First-principles data

Compound	Space group	Case	Functional	Remark	Surface energy [J/m²]
Sr16RuSi7O32	P1	(101) slab	r²SCAN	may be polar	0.95